DFT results

Formula & System & Theory & Remark & Average ICOHP of the Cl-Y bonds for added Cl coordinated to 3 Y [eV] & Average Cl–Y ICOBI of added Cl atoms coordinated to 3 Y \\
\hline
Cl-substituted bixbyite Y$_2$O$_3$(111) (initially bare, 3.1 O nm⁻² replaced, 2 Cl for each) & 1.94 nm² supercell & r²SCAN+rVV10 & a rebuilt layer, which a real surface needn't reach; from a provisional projection & -2.44 & 0.35 \\